Computed values

formula; symmetry; case; method; remark; result
hydroxylated wz-ZnO(0001) with 5.6 bridging OH per nm²; -; reaction OH* + MeSO3H → O3SMe* + H2O (surface group's replacement), slab model with a 1.08 nm² lateral cell; r2SCAN+rVV10; "not checked against measurements; the polar slab has an unscreened field"; reaction energy (from the separated reactants to the separated products, at the best site found) -1.79 eV
heavily doped InGaZnO4 (R3m) in which 3.1×10²¹ tantalum atoms per cm³ replace 25% of the indium atoms; -; host crystal with unmixed Ga and Zn layers at its undoped r2SCAN lattice constants, regularly spaced neutral dopants, without spin-orbit effects; HSE06 on r2SCAN geometries; not checked against measurements; "Fermi level above the conduction band edge (undoped host with as many electrons in rigid bands) 2.006 eV; density of states at the Fermi level (undoped host with as many electrons in rigid bands) 3.2e+21 per eV per cm³"
gaseous Ir(NH3); -; name: ammineiridium; binary-encounter-Bethe (BEB) theory on Hartree-Fock orbitals with an ωB97M-V threshold; "not checked against measurements; Hartree-Fock's electronic state may differ from DFT's"; "electron-impact ionization rate coefficient (Maxwellian electrons, kT = 2 eV) 1.5e-15 m³/s; electron-impact ionization rate coefficient (Maxwellian electrons, kT = 3 eV) 7.2e-15 m³/s; electron-impact ionization rate coefficient (Maxwellian electrons, kT = 5 eV) 3e-14 m³/s; electron-impact ionization rate coefficient (Maxwellian electrons, kT = 10 eV) 1.1e-13 m³/s"
N at the Σ5 (001) twist boundary in face-centred cubic Ir; -; most energetically favourable site, 1 impurity atom per 0.74 nm²; DFT-r2SCAN; -; "shortest N-Ir distance from the solute 1.89 Å; Bader charge of the N solute -0.91 e; Voronoi volume of the N solute 10.7 Å³"
rearranged form of amorphous InGaZnO4 with OH, after replacing 6.9 OH per nm² by Cl; -; removal of one surface atom as InCl3(g), 1.16 nm² cell; RPBE//r2SCAN+rVV10; "not checked against measurements; a rebuilt layer, which a real surface needn't reach; an upper bound; one patch of a glass that a learned potential made"; removal energy (at the easiest site found, with any ligands taken from the surface) 1.38 eV
Ge(100)-(2×1), with one OH and one H on each dimer, and every OH on the same side of the row; -; "B atom (in BCl2; bonded to 2 Cl, and to O of the surface) of the adsorbed product of the step O-H* + BCl3 → O-BCl2* + HCl, coverage 0.78 per nm²"; r2SCAN on r2SCAN+rVV10 geometries; the product may have lower forms; Bader charge of B (ground state) 2.17 e
NiF2 surface with (110) orientation; -; reaction NiCl2* → Ni vacancy + NiCl2(g) at a top Ni atom (originally bonded to 5 F), periodic surface cell, 1.20 nm² in area; RPBE//r2SCAN+rVV10; "not checked against measurements; a state may be metastable"; desorption energy of the etch product 1.28 eV
Aurivillius-phase SrBi2Ta2O9; Cmc21; Ga on Bi's site; DFT-r2SCAN; -; "Bader charge of the Ga atom (defect charge 0) 1.96 e; Bader charge of the Ga atom (defect charge -2) 0.78 e"
a shorted capacitor of polar (Pca21) Hf0.5Zr0.5O2 (001) between Hf-ended HfN(111) electrodes; -; 8 cation planes thick, ordered alloy, rock-salt HfN strained to fit the film, abrupt single-domain model, polarization counted from cubic fluorite, at the interface that the polarization points away from; r2SCAN+rVV10; "not checked against measurements; the electrode is strained by up to 5.3%; the film became distorted at an interface"; "areal density of contacts from the film's Zr to the electrode's Hf 11.4 per nm²; shortest length of contacts from the film's Zr to the electrode's Hf 3.09 Å; mean length of contacts from the film's Zr to the electrode's Hf 3.46 Å"
amorphous indium gallium zinc oxide with an atomic ratio of In:Ga:Zn = 1:1:2; -; "O atom (bonded to 1 Ga and 2 Zn; 3.97 Å from the defect) at interstitial H (charge +1; as a hydroxyl; nearest metals Ga at 2.4 Å, Zn at 2.6 Å, Zn at 2.8 Å, Ga at 2.8 Å and In at 3.0 Å)"; DFT-r2SCAN; "not checked against measurements; a learned potential made the glass; without the cell's charged background, about 0.2 eV higher per unit of positive charge; with the core hole its sign may differ"; "initial-state O 1s binding-energy shift (relative to its element's mean in the defect-free film) 0.12 eV; initial-state O 1s binding-energy shift (relative to the same atom without the defect) 0.15 eV"
TiSi2; Fddd; free-standing 0.56 nm diameter [001] nanowire, with a the shortest axis and c the longest, 15 atoms per repeat, as Ti5Si10, 300 K, current along the wire; PBEsol on rescaled r2SCAN geometries; "not checked against measurements; partly reconstructed from the ideal cut"; "ballistic conductance (Fermi level shifted by -0.2 eV) 0.861 G₀; ballistic conductance (Fermi level shifted by -0.1 eV) 0.587 G₀; ballistic conductance (Fermi level shifted by +0.1 eV) 0.698 G₀; ballistic conductance (Fermi level shifted by +0.2 eV) 0.591 G₀"
amorphous HfO2 with 6.7 OH per nm²; -; "reaction O-H* + Hf(NMe2)4 → O-Hf(NMe2)3* + HNMe2 (Hf(NMe2)4 = tetrakis(dimethylamido)hafnium) at a full inhibitor layer of methanethiol (bound by MeSH + OH* → CH3S* + H2O; 3.3 per nm²), 1.19 nm² cell"; ωB97M-V//r2SCAN+rVV10; "not checked against measurements; one patch of a glass that a learned potential made"; "reaction energy (from the separated reactants to the adsorbed products) -2.00 eV; reaction energy (from the separated reactants to the separated products) -1.29 eV"
GaN; #186; ordered Al-for-Ga substitution (1 per 4 Ga sites), wurtzite, charge-neutral Ga3AlN4 cell, space group P3m1, Al occupying entire (0001) planes, (10-10)[-12-10] shear with all other stress components relaxed; DFT-r2SCAN; -; "distance between the Al-N neighbours that the load stretches most (at 0% shear strain) 1.915 Å; distance between the Al-N neighbours that the load stretches most (at 1.4% shear strain) 1.918 Å; distance between the Al-N neighbours that the load stretches most (at 3.5% shear strain) 1.924 Å; distance between the Al-N neighbours that the load stretches most (at 7% shear strain) 1.933 Å; distance between the Al-N neighbours that the load stretches most (at 10.5% shear strain) 1.942 Å; distance between the Al-N neighbours that the load stretches most (at 14% shear strain) 1.952 Å"
Ir self-diffusion along the coincidence interface of Ir(111) with Al-terminated α-Al2O3(0001); -; coincidence-site match of 3:1 surface cells, θ = 30°, Al2O3 strain -1.1%, -1.1%; DFT-r2SCAN; "this method missed its lab check; an idealized interface; the cell's two interfaces act on each other across the thin layer"; "migration barrier of the Ir vacancy (along [-101]) 2.40 eV; migration barrier of the Ir vacancy (along [1-21]) 2.40 eV; migration barrier of the Ir self-interstitial (along [-101]) 2.19 eV; migration barrier of the Ir self-interstitial (along [1-21]) 2.19 eV"
Al in place of one Ru atom 2.1 Å below the Al/Ru-terminated RuAl(110) surface; -; -; rev-vdW-DF2; this method missed its lab check on pure metals; "substitution energy (Al taken from solid Al, Ru returned to solid Ru) -0.36 eV; segregation energy (from the like site 4.2 Å deep, negative if this site is favored) -0.66 eV"
CHCHCHCHCHCH on W(110); -; -; RPBE//rev-vdW-DF2; the same calculation in rev-vdW-DF2 missed its lab check; formation energy (against CH4(g) and H2(g)) 5.68 eV